polar orthorhombic (Pca21) HfO2 with Mg on 3.12% of the cation sites and compensating vacancies on 1.56% of the O sites, (001) film at -2% biaxial strain, one quasi-random Hf31MgO63 cell, uniform polarization reversal with oxygen crossing the cation planes, through Pbcm by DFT (r2SCAN) (remark: the same calculation in r2SCAN+rVV10 missed its lab check; real films switch at far lower fields) -> intrinsic coercive field from the path's steepest slope (forward) 20.1 MV/cm, intrinsic coercive field from the path's steepest slope (backward) 20.7 MV/cm
additional rhodium atom in the amorphous Ru72B28 matrix, geometry-optimized from the largest cavities, site average by PBEsol on r2SCAN geometries (remark: not checked against measurements; a learned potential made the glass; other atoms move most in some hops) -> solution energy at the easiest hop's saddle (against bulk Rh) 2.38 eV
reaction CH3C(CH2)CHC(CH3)CH2O* → dmpd* + O* on Ru(10-11), dmpd: 2,4-dimethylpentadienyl by harmonic transition-state theory on r2SCAN+rVV10//rev-vdW-DF2 (remark: the same calculation in rev-vdW-DF2 missed its lab check on barriers) -> log10 of the forward rate constant in s⁻¹ (200 °C) 5.6, log10 of the forward rate constant in s⁻¹ (300 °C) 7.0, log10 of the forward rate constant in s⁻¹ (400 °C) 8.0, log10 of the backward rate constant in s⁻¹ (300 °C, per site at unit coverages) -4.8
bare W(110) vs. AlN(0001) with θ(NH2) = 0.75 and θ(NH3) = 0.25 per top Al atom, initial uptake of tetrakis(dimethylamido)hafnium after the inhibitor acetic acid (100 Pa; a full layer wherever it stays), precursor partial pressure 10 Pa by transition-state theory on rev-vdW-DF2//r2SCAN+rVV10 (no better than guessing on published processes) (remark: this method missed its lab check on sticking probabilities; first steps on ideal surfaces, not a film's selectivity; this approach missed its lab check on selectivity; uptake on W(110) is rough) -> log10 of the uptake rate on W(110) over that on AlN (150 °C) -27.3, log10 of the uptake rate on W(110) over that on AlN (250 °C) -22.5, log10 of the uptake rate on W(110) over that on AlN (350 °C) -19.3